Calculated properties

compound; symmetry; functional; calculated band gap [eV]; experimental value
SnSiSSe3; Cm; HSE06+D3(BJ); 1.04; -
ordered ZnSe0.5Te0.5; #59; r2SCAN+SOC; 0.00; ZnSe0.5Te0.5 (alloy, F-43m): band gap 2.12 eV